PBEsol gives Cd$_{2}$SSe (space group P3m1, #156) a heat of formation of -0.58 eV atom⁻¹.
LDA predicts that MgScSe$_{2}$I (space group I-4m2, #119) (pressure: 4.5 GPa) has a volume of 25.8 A^3/atom.